{"compound": "the reaction MoH2(cyclo[CCHCHCHCH])(Cp)* → MoH2(Cp)* + cyclo[CCHCHCHCH]* on Mo(110)", "method": "rev-vdW-DF2", "remark": "this method missed its lab check", "activation barrier from the adsorbed reactant [eV]": 0.75}
{"compound": "H loss from cyclo[C(CHCH)CHCHCHCHCH]* to the surface, giving cyclo[C(CHC)CHCHCHCHCH]* + H*, on Ru(10-15)", "method": "r2SCAN+rVV10//rev-vdW-DF2", "remark": "the same calculation in rev-vdW-DF2 missed its lab check", "activation barrier from the adsorbed reactant [eV]": 0.42}